Calculated properties

| Formula | Space group | System | Theory | Energy relative to the unstrained cell [meV/atom] | Uniaxial stress, positive in tension [GPa] |
|---|---|---|---|---|---|
| monoclinic Ti2InCN2 | Cm | uniaxial strain ∥ [100]: -1% | GGA-PBE | 0.547 | -1.362 |